Formula	Symmetry	Functional	Remark	Formation energy per atom [eV/atom]
W$_3$Ta$_2$Nb	P$\bar{3}$m1, No. 164	r²SCAN	-	-0.1
BiAuCsRb	Ama2, No. 40	SevenNet-0 (machine-learned potential)	-	-0.4
RuTa$_2$	I4/mcm, No. 140	PET-OMat-S (machine-learned potential)	-	-0.1
RbCsBr$_4$	C2/m, No. 12	GGA-PBEsol	-	-1.4
GaSc$_3$O	P6$_3$/mmc, No. 194	r²SCAN+D3(BJ)-ATM	-	-1.6
Ga$_3$AlO$_4$F$_4$	P3m1, No. 156	PBEsol+D3	-	-2.4
Zr2Cu3	P4/nmm	GGA-PBEsol	-	-0.1
ScLiCl$_4$	P2/m, No. 10	rVV10	-	-2.2
HfSi$_2$GeO$_8$	Cmm2, No. 35	GAM	doubtful: it includes the strain energy of another functional's geometry	-2.1
NiBiTe	Pmn21	HSE	-	-0.2
NiAs-type BeTe	P63/mmc	vdW-DF-cx	-	0.0
Cu$_4$AuHf	F$\bar{4}$3m, No. 216	WC	-	-0.3
BeInAlSe4	I-4	GGA-PBEsol	-	-0.7
RbNa2AgSO	Pmn21	LDA	-	-1.0
In$_3$Sc$_2$Ca	P4/mmm, No. 123	optB86b-vdW	doubtful: it includes the strain energy of another functional's geometry	-0.5
Hf$_2$CB	P4/nmm, No. 129	r²SCAN	-	-0.8